Calculated properties

Crystal  Symmetry  Functional  Total magnetic moment per atom [Bohr magnetons per atom]
zinc-blende ZnPo  -  HSE06  0.00
Sc3InO  Pm-3m, cubic  r²SCAN  0.00
Mg3Ga2S6  R3  r2SCAN+rVV10  0.00
SrPbO2  P2_1/c, monoclinic  r2SCAN+rVV10  0.00